Simulation summary

Q: What does r2SCAN on r2SCAN+rVV10 geometries give for a C atom (bonded to H, 2 C and Co, and to 2 Mo of the surface) of intact adsorbed CoCp2 on adsorbate-free Mo(110) (areal coverage of 0.89 per square nanometer) (remark: partly dissociated, with a bond stretched by over 18%)?
A: The Q_Bader of C (ground state) is -0.35 e, the Q_Bader of C (final state, incl. core-hole charge) is -1.17 e and the adsorbate Bader electron gain in the core-hole state (overstates charge transfer) is 0.82.

Task: estimate the r2SCAN result for a water interstitial (H2O or 2 OH) in a-InGaZnO4 (low density, 5.24 g cm⁻³) (at a site beside a void where it rests at charge 0 as two hydroxyls, with O bonded to Zn at 2.10 Å, Zn at 2.25 Å, In at 2.26 Å, and O bonded to Ga at 1.93 Å, Zn at 1.95 Å) (remark: a learned potential made the glass; not checked against measurements, and a related check on crystals missed; one site in one model).
Answer: E_2OH − E_molecule -0.08 eV

Q: What does ωB97X-D3(BJ) give for gaseous RuOF4⁻ (doublet, anion of: tetrafluorooxoruthenium) (remark: a ground state's spin is unsure)?
A: The Hirshfeld charge on Ru is 0.74 e, the Hirshfeld charge on O is -0.30 e, the lowest Hirshfeld (stockholder) charge at any one fluorine centre is -0.41 e, the maximum Hirshfeld atomic charge q_max(F) is -0.31 e, the Hirshfeld spin population on the Ru atom is 0.62 and the Hirshfeld spin population on the O atom is 0.31.

Q: What does rev-vdW-DF2 give for the band of the C-H stretch of CH bonded to two C and Hf (the higher in wavenumber of 2 such; 4 modes per cell) at the reacting site after the step O-H* + Hf(MeCp)2Me(OMe) → O-Hf(MeCp)2(OMe)* + CH4 on (0001)-oriented α-Al2O3 with a hydroxylated surface (15.3 bridging OH sites/nm²) (computational cell 1.4 nm² in area) (remark: the product may have lower forms)?
A: The mean length of the bonds involved in the stretch is 1.089 Å.